Simulation summary

PuOBr2 [No. 71] was studied in r2SCAN+rVV10, where its energy above hull equals 95 meV/atom, its cohesive energy equals 4.63 eV/atom, its density equals 6.33 g/cm³ and its formation energy with spin-orbit coupling equals -2.285 eV/atom.

Within r2SCAN+U, Bi2Cu(SeO3)4 [P21/c] is found to have a volume of 15.6 Å³ per atom.

Within r2SCAN meta-GGA, V4W5Mo2 [No. 12] is found to have an elastic constant (C44) of 115 GPa, an elastic constant (C55) of 118 GPa, an elastic constant (C66) of 107 GPa, an elastic constant (C15) of 21.7 GPa, an elastic constant (C25) of -27.0 GPa and an elastic constant (C35) of 5.6 GPa.

Within r2SCAN+rVV10, Sr2PtGa [No. 160] is found to have a volume of 33.3 Å³ per atom.